rhombohedral Sb2Te3 in R-3m, interstitial Mg by r2SCAN+rVV10 -> nearest-neighbour distance dNN of Mg (neighbour: Te), charge +2 2.90 Å